Formula; Case; Functional; Remark; Result
reaction Ru(hfac)2(CO)2* → Ru(hfac)2(CO)* + CO* on Ru(0001); hfac: hexafluoroacetylacetonate; harmonic transition-state theory on optB88-vdW//rev-vdW-DF2; the same calculation in rev-vdW-DF2 missed its lab check on barriers; "log10(kf/s⁻¹) at 200 °C 8.7; log10(kf/s⁻¹) at 300 °C 9.5; log10(kf/s⁻¹) at 400 °C 10.0; log10 of the reverse reaction rate per site in s⁻¹ at unit coverages and 300 °C -4.1; log10 of the reactive sticking coefficient at 300 °C 0.0"
gas-phase ligand exchange ScCp3 + AlH3 → ScHCp2 + AlH2Cp; -; collision-limit rate theory on PW6B95-D3(BJ)//ωB97X-D3(BJ); "not checked against measurements; no saddle was found, and the real rate may be far lower; the pair may be trapped as a complex"; "log10 rate constant (upper bound, cm3 molecule-1 s-1, 100 °C, high-P limit) -11.2; log10 rate constant (upper bound, cm3 molecule-1 s-1, 200 °C, high-P limit) -10.2; log10 rate constant (upper bound, cm3 molecule-1 s-1, 300 °C, high-P limit) -9.7; log10 rate constant (upper bound, cm3 molecule-1 s-1, 400 °C, high-P limit) -9.5"
low-density amorphous InGaZnO4 (5.53 g/cm³); "O atom (bonded to 1 In, 1 Ga and 1 Zn; 3.22 Å from the defect) at interstitial H (charge -1; as H on metal; nearest metals Zn at 1.6 Å, Zn at 1.7 Å, Zn at 2.5 Å, Zn at 2.9 Å and Zn at 3.1 Å)"; DFT-r2SCAN; "not checked against measurements; a learned potential made the glass; usually not the lowest form at this charge; includes a lasting rearrangement of the glass; without the cell's charged background, about 0.2 eV higher per unit of positive charge; with the core hole its sign may differ"; "O 1s XPS binding energy shift (initial-state approximation) referenced to the mean of all O sites in the defect-free film -0.44 eV; initial-state ΔBE(O 1s) vs. the same atom without the defect -0.15 eV"
single Mg interstitial in amorphous SiOₓ, x = 1.5; charge 0, mean over cells; r²SCAN+rVV10 on r²SCAN geometries; "not checked against measurements; the glass is a bond-switching model; charge or spin leaves the guest in some cells; an electronic state is unsure; a lower path may be missing"; migration barrier over 10 Å from the lowest-energy site 2.56 eV
rutile germanium dioxide; interstitial Al atom (Al(i)); DFT-r2SCAN; this charge state isn't settled; closest aluminum–oxygen distance, charge state +2 1.74 Å
iPr-dad adsorbed on Co/Si-terminated CoSi2(110); iPr-dad: 1,4-diisopropyl-1,4-diazabutadiene; rev-vdW-DF2; this method missed its lab check on binding energies; "adsorption free energy in the harmonic approximation at 200 °C and 10 Pa -1.07 eV; adsorption free energy in the harmonic approximation at 300 °C and 10 Pa -0.74 eV; adsorption free energy in the harmonic approximation at 400 °C and 10 Pa -0.42 eV"
an isolated pair of neutral Se and Ta atoms; lowest electronic state found, classical scattering by the repulsive part of the potential, by centre-of-mass energy; scalar-relativistic Hartree-Fock; not checked against measurements; "σm at 100 eV 4.89 Å²; σm at 300 eV 3.08 Å²; σm at 1000 eV 1.72 Å²; σm at 3000 eV 0.961 Å²"
isolated Co atom on defective free-standing ML 1T-TiS2 (one V_S, upper S sublayer); at its deepest site; r²SCAN+rVV10; the spin state depends on the k-mesh; "Co magnetic moment (Hirshfeld) 0.00 μB; spin moment of the whole cell (N↑ − N↓) 0 μB"
ZrO2 (polar orthorhombic Pca2₁) doped with Ca on 3.12% of the cation sublattice and charge-balanced by vacancies on 1.56% of O sites; (001) film at -1% biaxial strain, one quasi-random Zr31CaO63 cell, uniform polarization reversal with the polar and spacer layers swapping roles; r²SCAN+rVV10; not checked against measurements; "switching barrier Eb 44.2 meV per formula unit; reaction energy of polarization switching, E_final − E_initial, without dopant rearrangement 21.3 meV per formula unit; half of the polarisation reversal 2P_s along the c-axis 52.1 μC cm⁻²"
the reaction CH2CHCH2* + O* → CH2CCH2* + OH* on Ir(211); -; harmonic transition-state theory on rev-vdW-DF2; "this method missed its lab check on barriers; a much lower path may exist"; "log10 of the site-normalized forward rate constant in s⁻¹ at unit coverages, 200 °C -9.4; log10 of the site-normalized forward rate constant in s⁻¹ at unit coverages, 300 °C -5.7; log10 of the site-normalized forward rate constant in s⁻¹ at unit coverages, 400 °C -3.0; log10 of the reverse reaction rate per site in s⁻¹ at unit coverages and 300 °C -1.7"
Al substituting for Sc at the Σ3 (112)[1-10] symmetric tilt grain boundary in L12 Al3Sc; 0.61 solute atoms per nm²; r²SCAN + Landauer transport; "this method missed its lab check on pure metals' clean boundaries; may not be converged"; "excess specific resistance relative to the clean boundary 0.050 fΩ m²; resistance–area product (RA) 1.82 fΩ m²; mean electron reflectivity 50.6 %; Landauer conductance per unit area 0.2776 ×10¹⁵ S/m²"
alpha-quartz silica; oxygen–silicon divacancy (VO–VSi), net spin 0 μB at charge 0 and 1 μB at charge -1, in a metastable form at charge -1; DD-r²SCAN; "a lower electronic state was found; one vibration describes it poorly; such barriers missed their lab check, and real ones can be far lower"; "classical electron capture barrier at charge 0 from the configuration coordinate diagram 0.01 eV; Eb (Marcus), electron capture, q = 0 0.01 eV; classical hole-capture energy barrier from the crossing of the configuration-coordinate curves, initial charge -1 0.24 eV; activation barrier for capture of a hole at charge -1, Marcus model 0.02 eV"
hafnium-doped wurtzite GaN (18.8% of the cation sites) with 6.25% compensating cation vacancies; stress-free, one quasi-random Ga36Hf9N48 cell, single domain; DFT (LDA); "not checked against measurements; functionals disagree widely"; stress-form piezoelectric constant (e33) 1.43 C m⁻²
anatase polymorph of TiO2 with 1 O-site vacancy and substitution of 2 Ti by Er per 12 formula units; lowest arrangement found, stress-free, space group P1, the ideal anatase cell's axes a ≤ b; DFT (LDA); "not checked against measurements; includes local shifts around the defects"; "mean Ti polar displacement ⟨ua⟩ 0.007 Å; mean Ti polar displacement along the b axis 0.012 Å; average polar displacement of Ti along c 0.008 Å; ionic polarization calculated from formal charges 1.3 μC cm⁻²"
RuCp2 adsorbed on Al-terminated RuAl(100) precovered with 22.3 Ru per nm²; 1.61 nm² cell; rev-vdW-DF2; "this method missed its lab check on clean surfaces; it may split as it lands; the search may have missed a lower arrangement of the layer; it binds differently on the clean surface"; change in adsorption energy relative to the clean surface (positive = weaker binding) -5.31 eV
electron-induced loss of a singly charged fluorine cation from gas-phase MoF2Cl leaving neutral MoFCl and 2 free electrons; -; r²SCAN-D4//ωB97X-D3(BJ); not checked against measurements; thermodynamic energy threshold E_thr at 0 K 22.91 eV